First-principles data

[HSE06 on r2SCAN geometries] MgZnO2 (Pmc21) with Ge on 6.25% of the Mg sites (1.3×10²¹ cm⁻³), ordered alloy, periodic array of neutral dopants, at the undoped r2SCAN lattice, no spin-orbit coupling (remark: not checked against measurements; one dopant per cell can't show mixed charge states): ratio of free-carrier concentration in the host bands to dopant concentration = 0.00
[r2SCAN+rVV10] clean, 2×1-reconstructed (001) face of silicon, band of the wag of SiH2 bonded to C and Ge (mixed with the rock of CH3 bonded to Si; Si-C stretch of CH3 bonded to Si; one mode per cell) at the reacting site after the step SiH3CH3(g) → SiH2CH3* + H* (at neighbouring atoms of two dimers in one row (bare Si and bare Ge)), 2.4 nm² supercell (remark: the product may have lower forms): weight of the assigned motion in the band = 42 %
[DFT (r2SCAN)] monoclinic zirconia in P2₁/c, (N_{O}–Ge_{Zr}) defect complex, charge +3, on the O site with 3 Zr at 2.05 to 2.16 Å, atom: Ge with 4 O at 1.82 to 1.90 Å and 1 N at 1.89 Å, part of the defect: net Bader charge on Ge in the ground state = 2.39 e
[rev-vdW-DF2] cyclo[C(CH₂O)CHCHCHCH]* → cyclo[C(CHO)CHCHCHCH]* + H* on Pt(111) (remark: this method missed its lab check): barrier height from the adsorbed reactant to the transition state = 0.35 eV
[r2SCAN+rVV10 + spin-orbit coupling] vacancy of B beside O on N's site in free-standing monolayer h-BN (remark: the conduction band edge is a weakly bound state; an unsure charge correction; such values missed their lab check): (1−/2−) CTL below the CBM = -0.58 eV
[rev-vdW-DF2] the reaction Al(N(CH3)3)* → Al* + N(CH3)3* on Al/Cu-terminated θ-CuAl2(101) (remark: this method puts whole depositions too far uphill): reaction energy for separately adsorbed reactants and products = 0.11 eV
[DFT (r2SCAN)] non-crystalline In-Zn oxide of metal composition In:Zn = 1:5, Zn atom (bonded to 4 O at 1.85 to 2.04 Å), defect-free, melt-quenched sample 3 (remark: such values missed their lab check; a learned potential made the glass; the sign means little, as η is near 1): ⁶⁷Zn NMR quadrupolar coupling parameter C_Q = -22.7 MHz, quadrupolar asymmetry = 0.92
[r2SCAN with a full core hole] amorphous mixed oxide of indium, gallium and zinc in the atomic proportions 3:2:1, O atom (neighbours Ga at 1.85 Å (which has 4 O), In at 2.16 Å (6 O), Ga at 2.19 Å (5 O), In at 2.42 Å (6 O)), undefected host, quenched structure no. 6, broadening width 1 eV, energies corrected to reproduce the experimental peak in ZnO (remark: such values missed their lab check; a learned potential made the glass): O K-edge absorption onset at a cross section of 0.25 Mb = 531.98 eV, centre of gravity of the oxygen K-edge X-ray absorption spectrum over 528–548 eV = 538.38 eV, E_peak (O K-edge XAS, peak 1 of 2) = 533.7 eV, absorption peak position E_peak at the O K edge (peak 2 of 2) = 539.3 eV
[RPBE on r2SCAN+rVV10 geometries] a shorted capacitor of wurtzite Al0.67Sc0.33N (0001) between Ti-ended TiN(111) electrodes, 8 cation planes thick, ordered alloy with zigzag chains of the rarer cation, rock-salt TiN strained to fit the film, abrupt single-domain model, with Al in place of all the outermost cations at its top interface, polarized toward the top interface (remark: the same calculation in HSE06 missed its lab check; the electrode is strained by up to 5.6%): conduction-band offset from the electrode Fermi level (P away from the interface) = 0.51 eV, n-type Schottky barrier with polarisation pointing towards the interface = 1.52 eV, Φp (P pointing away from the interface) = 2.48 eV, hole SBH at the interface on the head side of the polarization vector = 1.47 eV
[DFT (r2SCAN)] hexagonal lanthanum oxide in P-3m1, point defect Sn_{La}, spin-polarized, total moment 1 μB at charge state -2 and 0 μB at charge state -3 (remark: one charge is never the lowest (negative U); the same atoms are lower as another defect; the host also self-traps holes; such values missed their lab check): photoluminescence linewidth at 0 K for recombination of a valence-band hole with the defect in charge state -3 = 0.39 eV
[HSE06 on r2SCAN geometries] amorphous mixed oxide of indium, gallium and zinc in the atomic proportions 2:1:2, H atom (neighbours In at 1.92 Å (which has 5 O), In at 1.92 Å (4 O); nearest O at 2.52 and 2.71 Å) at an O vacancy holding one H (charge -1; as H on metal; the missing O was bonded to 3 In and 1 Ga; nearest metals Ga at 1.8 Å, In at 2.2 Å, In at 2.4 Å, In at 2.5 Å and Ga at 3.4 Å) (remark: such values missed their lab check, which had only other elements; a learned potential made the glass; it may ionize in a larger cell; metals trap two of the electrons, and in HSE06 such forms are almost never as stable as charge +1; the sign means little, as η is near 1): C_Q(²H) = -0.035 MHz, quadrupolar asymmetry = 0.94
[DFT (r2SCAN)] tetragonal (P42/nmc) HfO2 with Gd on 12.5% of the cation sites and F on 6.25% of the anion sites, stress-free, one quasi-random Hf28Gd4O60F4 cell (remark: not checked against measurements; the tetragonal cell is distorted, and is tetragonal only on average): shortest pseudocubic lattice parameter = 5.123 Å, pseudocubic lattice parameter bpc, with apc ≤ bpc ≤ cpc = 5.141 Å, largest of the three pseudocubic cell lengths = 5.229 Å
[r2SCAN+rVV10] low-cristobalite SiO₂(101) (single-silanol coverage: 4.9 nm⁻²), band of the Ti-O stretch of O bonded to Hf and Ti (one mode per cell) at the reacting site after the step Hf-O-H* + Ti(OMe)4 → Hf-O-Ti(OMe)3* + MeOH (earlier: HfCl4 binds at O-H and loses Cl as HCl, then H2O replaces the grafted group's Cl with OH, releasing HCl (three times)), 1.6 nm² supercell (remark: the product may have lower forms): mean length of the bonds involved in the stretch = 1.786 Å, Cartesian IFC between the bonded atoms in the bond direction = 21.8 eV/Å²
[r2SCAN with a full core hole] non-crystalline In-Ga oxide of metal composition In:Ga = 1:5, O atom (neighbours Ga at 1.78 Å (which has 4 O), Ga at 1.86 Å (5 O); 2.41 Å from the defect) at an O vacancy (charge +2; the missing O was bonded to 3 Ga; nearest metals Ga at 1.9 Å, Ga at 2.2 Å, Ga at 2.8 Å, Ga at 3.0 Å and Ga at 3.3 Å) (remark: such values missed their lab check; a learned potential made the glass; includes a lasting rearrangement of the glass): oxygen K-edge absorption threshold shift ΔE relative to the same atom in the absence of the defect = -1.18 eV, O K-edge XAS spectral centroid relative to that of the same atom in the absence of the defect = -0.43 eV
[harmonic transition-state theory on rev-vdW-DF2] reaction Hf(NH2)CpCl3* → Hf(HCl)Cp(NH)Cl2* on Hf/N-terminated HfN(100) (remark: this method missed its lab check on barriers; an adsorbate's ring lies on the surface, and has nearly left its metal; the path's real top is probably higher; probably too high; only an estimate, as no saddle converged): common logarithm of the rate constant of the back reaction in s⁻¹ at 300 °C = 5.5
[r2SCAN+rVV10 on r2SCAN geometries] added Rh atom in a-In₂O₃, charge: +3, configurational average over supercells (remark: not checked against measurements; a learned potential made the glass; charge or spin leaves the guest in some cells; a lower path may be missing): ΔE‡ for 10 Å migration from the lowest-energy site = 3.61 eV
[DFT (r2SCAN)] added Re atom in a-Ni₅₅W₄₅, relaxed from the largest voids, site-averaged (remark: not checked against measurements; a learned potential made the glass): solution energy referenced to bulk Re = 0.19 eV
[hybrid DFT (HSE06)] sapphire (alumina), (Cl_{O}–Ca_{Al}) defect complex, most stable geometry for each charge state (remark: not checked against measurements): relaxation volume ΔV_rel of the 0 charge state = 22.3 Å^3, slope of the defect formation energy versus biaxial strain in the (001) plane (tensile positive) for charge state 0 = -662 meV/%, dE_f/dε for uniaxial stress ∥ [100] (ε > 0 in tension, q = 0, min. over orientations) = -250 meV/%, strain derivative of the defect formation energy for uniaxial stress along [100] (tensile strain positive), charge state 0, maximum over defect orientations = -207 meV/%
[r2SCAN+rVV10] a single Pd adatom on monolayer 1T-PtS2 (remark: this method missed its lab check on barriers): Ed (hopping, easiest direction) = 0.055 eV
[LAK on r2SCAN+rVV10 geometries] 2H-WSe₂ (P63/mmc) substitutionally doped with chlorine to 6.7×10²⁰ cm⁻³ (2.08% of the selenium sites), neutral dopants periodically arranged in the layered bulk, cell fixed to the undoped r2SCAN+rVV10 one, spin-orbit interaction omitted (remark: not checked against measurements): doping-induced valence band edge shift (aligned at the host cores) = -0.028 eV, Bloch character retained by the valence band edge = 98 %, proportion of the VBM wavefunction residing on Cl = 0.2 %, spin splitting at the top of the valence band (E_minority − E_majority) = 0.011 eV, energy shift of the bottom of the conduction band on doping, with the cores of the host atoms lined up = -0.061 eV, fraction of spectral weight preserved at the conduction band edge = 94 %
[hybrid DFT (HSE06)] interstitial oxygen near the interface between amorphous HfO₂ and the underlying amorphous SiO₂, d = 4.0 Å from interface 1 into a-SiO₂, bonding: 2 O (q = +2), 3 Hf (q = -2) (remark: one site in one model; its depth differs with its charge; this method missed its lab check): Fermi contact coupling of 17O at the atom carrying the most spin, charge state +1 = -50.5 MHz
[harmonic transition-state theory on RPBE//rev-vdW-DF2] SiHCl₃* → SiHCl₂* + Cl* on Co/Si-terminated CoSi(100) with 3.4 preadsorbed CO per nm², 1.17 nm² surface supercell (remark: an adsorbed state may be short-lived; only an estimate, as no saddle converged): log10 of the forward rate constant in s⁻¹ at 200 °C = 9.0, log10 of the forward rate constant in s⁻¹ at 300 °C = 9.6, log10 of the forward rate constant in s⁻¹ at 400 °C = 10.1
[transition-state theory on HSE06-D3(BJ)//r2SCAN+rVV10] hydroxylated (-111) surface of monoclinic HfO₂, bearing 2.3 terminal and 2.3 bridging OH groups per square nanometre, reaction O-H* + Fe(iPr-amd)2 → O-Fe(iPr-amd)* + HiPr-amd (first ligand exchange; iPr-amd = N,N'-diisopropylacetamidinato), surface cell area 1.31 nm² (remark: r2SCAN+rVV10 missed its lab check on barriers; crowded by its periodic images; the products lie above the transition state): log10(k/s⁻¹) from the adsorbed state at 100 °C = 7.2, log10(k/s⁻¹) from the adsorbed state at 200 °C = 8.4, log10(k/s⁻¹) from the adsorbed state at 300 °C = 9.3, log10(k/s⁻¹) from the adsorbed state at 400 °C = 9.8
[DFT-PBEsol] a 6-atom Bi cluster on monolayer 1T-SnS2, lowest form found, unreacted with the surface (remark: the same calculation in r2SCAN+rVV10 missed its lab check; the intact adatom is only metastable): energy per atom to break the cluster up completely into isolated adatoms on the surface = 1.12 eV, dissociation energy for loss of one atom as an isolated adatom = 1.05 eV